With r2SCAN, we obtain for LiYCu2P2 (P-3m1) a phonon-limited resistivity at 300 K along the most conductive direction (r2SCAN, with any spin-orbit correction) of 39.70 μΩ·cm.

Calculations on cubic SrTiO3 (Pm-3m) with r²SCAN+U yield a mass per unit volume of 5.09 g/cc and a ΔE vs. competing phases of -47 meV/atom. Experimentally, it has a density of 5.116 g/cm³ (cubic perovskite, X-ray density).

With r2SCAN, we obtain for Cu₂GeSeS₂ (Imm2, No. 44) a formation energy from the elements of -0.38 eV atom⁻¹.

Calculations on the Co₄Nb₄Si₇(501) surface (I4/mmm, No. 139) (nonmagnetic calculation) with r2SCAN yield a specific surface energy of 2.45 J m⁻².